DFT results

r²SCAN gives monoclinic Ba8CdGe3 (space group No. 6) a largest site-resolved magnetic moment of 0.26 μ_B, a μ0M of 0.00 T, an absolute spin polarisation at the Fermi level of 0.0 % and an energy by which FM order is favored over the best competing order of -26 meV per magnetic atom.